Computed values

At the r2SCAN+rVV10 level, (dimethylamino)trimethylsilane adsorbed on W(110) + (2×1)-O(3-fold hollow) at θ = 1/2 (cell footprint 1.13 nm²) shows a closest approach of the molecule's H to any surface W atom of 2.93 Å and a net molecular charge in the adsorbed state (Bader partitioning) of 0.07 e.